DFT results

## SrPd3O4 (strontium palladium oxide) (space group Pm-3n, #223)
DFT-r2SCAN results
elastic shear modulus: 71.0 GPa
tensile modulus: 187 GPa
transverse contraction ratio: 0.32
ρ_calc: 7.83 g/cm3
hydrostatic bulk modulus: 174 GPa
A^U: 0.01

## VAt2Cl (space group Cmcm)
r²SCAN+rVV10 results
V–Cl nearest-neighbor distance: 2.37 Å
V–At nearest-neighbor distance: 2.85 Å

## K2Ca2BiSb (potassium calcium bismuth antimonide) (space group P4mm, #99)
r²SCAN+rVV10 results
E_form: -0.92 eV/atom

## TiMn3 intermetallic (space group Cm, #8)
DFT-r2SCAN results
g(EF): 0.60 per eV per atom

## Sc4Pt2Ga intermetallic (space group R-3m, #166)
DFT-r2SCAN results
Re(ε) at 633 nm: -1.7
imaginary relative permittivity (2nk) at 633 nm: 13

## Zr3SnO8 (space group I-42m)
DFT-r2SCAN results
DOS effective mass md* of the conduction band: 1.2 mₑ
NC (300 K): 3.2e+19 cm⁻³
E_CB2 − E_CB1: 0.55 eV
hole effective mass: 2.5 mₑ
hole density-of-states effective mass: 4.3 mₑ
valence band effective density of states Nv at 300 K: 2.2e+20 cm⁻³

## HfPtAuZn intermetallic (space group F-43m, #216)
DFT-r2SCAN results
bulk elastic modulus: 171 GPa

## Ba2PmPaAs4 (barium promethium protactinium arsenide) (space group P2/m, #10)
DFT-HSE06 results
remark: 4f levels left out
calculated Eg (direct): 0.51 eV

## CsAuSnS3 (cesium gold tin sulfide) (space group C2/m, #12)
r²SCAN+rVV10 results
hole effective mass along b: 0.48 mₑ
hole mass 22° off [101]: 2.4 mₑ
hole mass 11° off [10−1]: 6.0 mₑ

## Fe2VGa (space group P4/mmm)
DFT-r2SCAN results
E_form: -0.09 eV/atom

## Ni3Pt4In intermetallic (space group Pmma, #51)
DFT-r2SCAN results
average atomic basin volume of nickel from Bader analysis: 10.5 Å3
average atomic basin volume of platinum from Bader analysis: 17.5 Å3
average atomic basin volume of indium from Bader analysis: 12.7 Å3

## La6PdTe5 (space group C2/m)
r²SCAN+rVV10 results
second-order elastic constant C46: 11.9 GPa

## Hf4AuC2As (space group P-6m2)
DFT-r2SCAN results
R(450 nm): 36 %
R(550 nm): 37 %
R(633 nm): 44 %
R(650 nm): 49 %

## MgRhIr2 (space group Imm2)
DFT-r2SCAN results
n(Rh 4d) per atom summed over filled states: 8.4
centroid of the occupied Rh 4d PDOS (EF = 0): -3.03 eV
n(Ir 5d) per atom summed over filled states: 8.0
centroid of the occupied Ir 5d PDOS (EF = 0): -3.37 eV

## GaCrF6 (space group R-3)
r²SCAN+U results
μ_0M_s: 0.38 T

## CH3EuO7S (space group P43)
DFT-HSE06 results
calculated Eg (direct): 2.83 eV

## CrNbO4 (chromium niobium oxide) (space group Pbcn, #60)
r²SCAN+U results
separation of the two highest valence bands in the VBM spin channel: 0.00 eV

## Ca2SnBr6 (calcium tin bromide) (space group P-31m, #162)
r²SCAN+rVV10 results
effective mass of electrons: 1.70 mₑ

## BaCuO2 (barium copper oxide) (space group P4/mmm, #123)
DFT-r2SCAN results
mean Bader charge on barium atoms: 1.52 e
mean Bader charge on copper atoms: 0.98 e
mean Bader charge on oxygen atoms: -1.25 e

## Th3Pd4 intermetallic (space group R-3, #148)
DFT-r2SCAN results
R(450 nm): 44 %
R(550 nm): 49 %
R(633 nm): 53 %
R(650 nm): 54 %

## BaCuBi2 intermetallic (space group P4/nmm, #129)
r²SCAN+rVV10 results
EFG tensor eigenvalue Vzz for Ba: -1.27 ×10²¹ V/m²
asymmetry parameter η of the Ba EFG tensor: 0.00
Ba quadrupolar coupling magnitude: 7.23 MHz
highest ν_NQR(Ba): 3.62 MHz
EFG tensor eigenvalue Vzz for Cu: -0.37 ×10²¹ V/m²
asymmetry parameter η of the Cu EFG tensor: 0.00

## Cs2MnO4 (cesium manganese oxide) (space group Pnma, #62)
r²SCAN+U shifted to the HSE06 gap results
calculated absorption onset relative to the band gap: 0.12 eV
direct-transition absorption onset at α = 10 × 10⁴ cm⁻¹: 3.77 eV
linear absorption coefficient (direct transitions, 589 nm): 1.2 per μm
ideal solar cell efficiency for a 0.5 μm thick absorber with direct absorption only: 8.0 %

## C9H14N4O (space group P-1)
r²SCAN+rVV10 results
second-order elastic constant C44: 9.3 GPa
second-order elastic constant C55: 11.5 GPa
second-order elastic constant C66: 7.8 GPa
second-order elastic constant C14: -3.7 GPa
second-order elastic constant C15: 6.5 GPa
second-order elastic constant C16: -2.9 GPa

## LaErS3 (lanthanum erbium sulfide) (space group Pnma, #62)
r²SCAN shifted to the HSE06 gap results
remark: 4f levels left out
calculated absorption onset relative to the band gap: 0.89 eV
direct-transition absorption onset at α = 10 × 10⁴ cm⁻¹: 3.52 eV
linear absorption coefficient (direct transitions, 589 nm): 0.21 per μm
ideal solar cell efficiency for a 0.5 μm thick absorber with direct absorption only: 10.1 %